Formula; Symmetry; Functional; Formation energy [eV per atom]
monoclinic Cu2 Se1 Sn1 Te3 Zn1; #8; r2SCAN; -0.31
cubic Sr4 Zn1; #221; WC; 0.11
KZn2BO3Cl2; R32; SevenNet-l3i5+D3(BJ) (machine-learned potential); -1.88
rhombohedral H6 K2 O6 Si1; #148; r2SCAN; -1.64